DFT-HSE06 run on FePt2Ni (#123), +6.75% shear strain between [110] and [001] (remark: doubtful: the cells may be in different spin or electronic states, so their differences needn't come from the stated change) finished: magnetic moment per atom = 1.36 μB per atom
DFT-HSE06 run on VCu3 (P63/mmc) finished: magnetic moment per atom = 0.00 μB per atom
DFT-HSE06 run on RbFeO6I (#149) finished: magnetic moment per atom = 0.22 μB per atom
revTPSS run on Fe6GaGe (P-6m2) finished: magnetic moment per atom = 1.68 μB per atom
DFT (LDA) run on Co3Pt2Pd5 (#123) finished: magnetic moment per atom = 0.76 μB per atom
DFT-r2SCAN run on MnFe2PtNi2 (#99) (remark: doubtful) finished: magnetic moment per atom = 0.00 μB per atom
BEEF-vdW run on Fe2AuNi4 (#44) finished: magnetic moment per atom = 1.12 μB per atom
DFT (LDA) run on VPtAl (#194), on the lattice of MnPtAl finished: magnetic moment per atom = 0.00 μB per atom
OFR2 run on MnFe8Ni3 (#47), at 10 GPa finished: magnetic moment per atom = 2.18 μB per atom
DFT-r2SCAN run on CoPtAl2 (#4), -0.75% uniaxial strain along [100] finished: magnetic moment per atom = 0.26 μB per atom
DFT-r2SCAN run on BaSrMnZn2As2O2 (#107), +1% biaxial strain in the (001) plane, other dimensions held finished: magnetic moment per atom = 0.54 μB per atom
DFT-r2SCAN run on Mn3Si (#223), at 8 GPa finished: magnetic moment per atom = 1.17 μB per atom
DFT-PBEsol run on Ta5VCo10 (Immm), +3% biaxial strain in the (001) plane finished: magnetic moment per atom = 0.12 μB per atom
DFT-PBEsol run on Ba3Mn2FeO9 (#156), -1.5% biaxial strain in the (0001) plane finished: magnetic moment per atom = 0.27 μB per atom
DFT-PBEsol run on La3FeAl2O9 (#65), +1.6% uniaxial strain along [010], other dimensions held finished: magnetic moment per atom = 0.08 μB per atom
DFT (LDA) run on Sr2UCu2S5 (C2/m), +2% uniaxial strain along [001] finished: magnetic moment per atom = 0.20 μB per atom